Simulation summary

12.3 B atoms per nm² between two hcp Ru(0001) crystals, stack given from the bottom upwards, close-packed rows aligned by DFT (r2SCAN) (remark: an idealized interface) -> net Bader charge per area of the B -0.1 e/nm²